| crystal | symmetry | system | theory | remark | isotropic hyperfine constant A_iso of ²³Na [MHz] | anisotropic ²³Na hyperfine constant b (A∥ = a + 2b) [MHz] |
|---|---|---|---|---|---|---|
| B1 magnesia | - | Na–N defect pair (Na_{Mg}–N_{O}), charge +3, spin 1/2, about C1 symmetry, nucleus: Na with 5 O at 2.13 to 2.27 Å and 1 N at 2.31 Å, part of the defect, 2.31 Å from the atom with the most spin | DD-PBE0 on HSE06 geometries | the isotropic part lacks core polarization | -5.49 | 0.74 |
| α-quartz silicon dioxide | P3_221, trigonal | Na–N defect pair (Na_{i}–N_{O}), charge -1, spin 1/2, about C1 symmetry, nucleus: Na with 3 O at 2.25 to 2.27 Å and 1 N at 2.28 Å, part of the defect, 2.8 Å from the atom with the most spin | r2SCAN on HSE06 geometries | this charge is never the stable one; the isotropic part lacks core polarization | 97.2 | 8.10 |